First-principles data

Q: What does HSE06 give for ZrSn2S5Se (#156) (constrained to the Sn2PtS5Se lattice)?
A: The calculated direct band gap is 1.793 eV.

Task: estimate the r2SCAN result for Hf2SiN4 (#227) (constrained to the Ge2SiN4 lattice).
Answer: mean density of states in a window of roughly ±0.4 eV centred on EF 0.150 states/eV per atom, isotropic shear modulus μ (Hill approximation) 167.3 GPa, Young's modulus (Voigt–Reuss–Hill average) 455.8 GPa, second-order elastic constant C11 759.5 GPa, second-order elastic constant C12 446.9 GPa and second-order elastic constant C44 175.1 GPa

Q: What does PBE give for CaPbTi2O6 (P4mm)?
A: The mean atomic volume is 13.4 A^3/atom.

Task: estimate the PBE result for LiAlTe2 (R-3m).
Answer: E_form -0.60 eV per atom